DFT results

Ca₃Sc₄O₉ (01-12) surface (space group R3) by r2SCAN → E_surf 1.23 J/m2